Crystal & Space group & Functional & Incompressibility [GPa] \\
\hline
n = 2 Ruddlesden–Popper Ti$_2$Sr$_3$O$_7$ & - & r2SCAN+rVV10 & 159 \\
Ga$_2$Pd$_5$ & Pnma & r²SCAN & 169 \\
HfTi5C3 & C2/m & r²SCAN & 190 \\
AlCo$_3$Si$_5$ & Imm2 & r²SCAN & 181 \\
In$_{23}$WSc$_8$ & P4/mmm & r²SCAN & 70 \\
Cu$_4$Er$_3$Si$_4$ & Immm & r²SCAN & 120 \\
Pd$_5$Ta & C2/m & r²SCAN & 207 \\
Ca$_2$PI & R$\bar{3}$m & r²SCAN & 36 \\
Mg$_{16}$S$_{15}$Br & I$\bar{4}$3m & GGA-PBEsol & 50 \\
In$_2$Sc & Cmmm & r²SCAN & 68 \\
MoLiO$_2$ & P$\bar{1}$ & r²SCAN & 164 \\
Pd$_2$Sr$_2$Si & C2/c & r2SCAN+rVV10 & 59 \\
MgNi7B16O32 & C2 & r2SCAN+U & 206 \\
MgPd2Sb & Fm-3m & r²SCAN & 118 \\
CsCrV₂O₇ & P2/c, monoclinic & r2SCAN+U & 69 \\
AgZn$_2$O$_4$B & P2$_1$/c & r²SCAN & 86 \\
La5C2Cl9 & P-1 & r²SCAN & 38 \\
Rh$_{17}$V$_{36}$MgC$_{18}$ & P$\bar{6}$m2 & r²SCAN & 250 \\
Pt2In3 & P-3m1 & r²SCAN & 128 \\
CrFe$_4$LaSr$_4$O$_{15}$ & Cm & r²SCAN & 171 \\
BiNaS$_2$ & R$\bar{3}$m & r2SCAN+rVV10 & 47 \\
ordered Hf$_{0.25}$Ti$_{0.75}$O$_2$ & P$\bar{1}$ & r²SCAN & 147 \\
Ga$_2$Nb$_4$C & Fd$\bar{3}$m & r²SCAN & 205 \\
Tl3LaO6 & P21/m & r²SCAN & 127 \\